Simulation summary

Formula & System & Functional & Remark & Result \\
\hline
bilayer PtS2 in the antiparallel AbC CbA configuration & at +2% biaxial strain, sites lettered from the bottom, anions in capitals & LDA & not checked against measurements & energy referenced to the AbC AcB stacking order 126.84 meV per unit cell; d_int (distance between the layers' facing atomic planes) 3.631 Å \\
antiparallel bilayer of SnS2 on HfS2 with its upper layer shifted 7/12 of the cell's long diagonal from AbC CbA stacking & sites lettered from the bottom, anions in capitals, strained to a common lattice, AbC AcB is at 1/3 & r2SCAN+rVV10 & not checked against measurements & energy referenced to the AbC AcB stacking order 15.49 meV per unit cell; d_int (distance between the layers' facing atomic planes) 3.167 Å; potential step (top vacuum minus bottom vacuum) -16.1 mV \\